Computed values

PBE0 run on CuPt-type In0.5Ga0.5As, +1.5% strain applied along the [0001] axis finished: theoretical smallest direct gap = 1.009 eV; vs observed: unstrained In0.5Ga0.5As (alloy, F-43m): band gap = 0.75 eV